Calculated properties

r²SCAN run on Ba2ZrSnO6 in I4/mmm, H substituting for O, 1 in 18 finished: total magnetization of the cell = 1 Bohr magnetons, highest spin magnetic moment among all atomic sites = 0.168 Bohr magnetons
r²SCAN run on CsRbAuP in P2_1/m, monoclinic, neutral missing Rb atom (VRb), supercell size: 32 atoms (remark: doubtful: the moment doesn't fit the electron count, so bands are partly filled on this k-mesh) finished: total magnetization of the cell = 0.755 Bohr magnetons, highest spin magnetic moment among all atomic sites = 0.089 Bohr magnetons
HISS run on Ge4SSe3, Ga atom occupying a Ge lattice site (GaGe) (site 3 of 4) in a sheet, 1 of 16 replaced (remark: doubtful) finished: total magnetization of the cell = 1 Bohr magnetons
r²SCAN+rVV10 run on Pb6SnSe4Te3 in Cm, monoclinic, neutral Se on the Pb site (SePb) (site 4 of 6), supercell size: 42 atoms finished: total magnetization of the cell = 2 Bohr magnetons, highest spin magnetic moment among all atomic sites = 0.542 Bohr magnetons